DFT results

gaseous AlF2(NH2), name: amidodifluoroaluminium | binary-encounter-Bethe (BEB) theory on Hartree-Fock orbitals with an ωB97M-V threshold (remark: not checked against measurements) | total electron impact ionisation cross-section at 100 eV: 6.41 Å² | total electron impact ionisation cross-section at 200 eV: 5.60 Å² | total electron impact ionisation cross-section at 500 eV: 3.55 Å² | total electron impact ionisation cross-section at 1000 eV: 2.22 Å²
gaseous HfCl3(OiPr), name: trichloro(isopropoxo)hafnium | binary-encounter-Bethe (BEB) theory on Hartree-Fock orbitals with an ωB97M-V threshold (remark: not checked against measurements; Hartree-Fock's electronic state may differ from DFT's) | total electron impact ionisation cross-section at 100 eV: 21.2 Å² | total electron impact ionisation cross-section at 200 eV: 16.9 Å² | total electron impact ionisation cross-section at 500 eV: 9.91 Å² | total electron impact ionisation cross-section at 1000 eV: 6.01 Å²
gaseous NiCl2(thf), name: dichloro(tetrahydrofuran)nickel | binary-encounter-Bethe (BEB) theory on Hartree-Fock orbitals with an ωB97M-V threshold (remark: not checked against measurements; Hartree-Fock's electronic state may differ from DFT's) | total electron impact ionisation cross-section at 100 eV: 19.0 Å² | total electron impact ionisation cross-section at 200 eV: 15.6 Å² | total electron impact ionisation cross-section at 500 eV: 9.53 Å² | total electron impact ionisation cross-section at 1000 eV: 5.89 Å²
gaseous HfCl4(PH3), name: tetrachloro(phosphine)hafnium | binary-encounter-Bethe (BEB) theory on Hartree-Fock orbitals with an ωB97M-V threshold (remark: not checked against measurements; Hartree-Fock's electronic state may differ from DFT's) | total electron impact ionisation cross-section at 100 eV: 19.0 Å² | total electron impact ionisation cross-section at 200 eV: 14.7 Å² | total electron impact ionisation cross-section at 500 eV: 8.47 Å² | total electron impact ionisation cross-section at 1000 eV: 5.09 Å²